1. rhombohedral Rh3 Ti4 in R-3, #148, neutral rhodium on the titanium site (Rh_Ti) (next to 7 Rh and 1 Ti), 28-atom cell, Rh-rich: optB88-vdW (remark: doubtful: it includes the strain energy of another functional's geometry) formation energy -1.21 eV
2. triclinic Al3 Ba2 in P-1, #2, neutral aluminum-site vacancy (V_Al) (site 1 of 2), 30-atom cell, Ba-rich: BLYP (remark: doubtful: it includes the strain energy of another functional's geometry) formation energy 0.15 eV
3. tetragonal Pd1 Rh2 Ti1 in P4/mmm, #123, neutral titanium on the palladium site (Ti_Pd), 32-atom cell, from the pure elements: r²SCAN+SOC formation energy -0.85 eV
4. monoclinic S5 Te3 Zn8 in Cm, #8, neutral sulfur-site vacancy (V_S) (site 4 of 5), 32-atom cell, from the pure elements: GGA-PBEsol (remark: doubtful: it relaxed to a cell whose proportions differ from the given one's by over 8%) formation energy 3.51 eV
5. rhombohedral I6 K1 Na2 Sc1 in R3, #146, neutral sodium-site vacancy (V_Na) (site 1 of 2), 30-atom cell, from the pure elements: DFT-LDA (remark: doubtful: it includes the strain energy of another functional's geometry) formation energy 3.48 eV
6. rhombohedral Mg1 O7 Zn6 in R3m, #160, neutral oxygen-site vacancy (V_O) (site 5 of 7), 42-atom cell, from the pure elements: SOGGA (remark: doubtful: it includes the strain energy of another functional's geometry) formation energy 3.70 eV
7. hexagonal N2 O1 Sn1 Ti4 in P-6m2, #187, neutral titanium-site vacancy (V_Ti) (3-fold site), 32-atom cell, from the pure elements: HSE (remark: doubtful: it includes the strain energy of another functional's geometry) formation energy 1.87 eV
8. Ge10Si5C in P1, neutral Si vacancy (site 1 of 5), 32-atom cell, from the pure elements: PET-OMat-S (machine-learned potential) formation energy 2.34 eV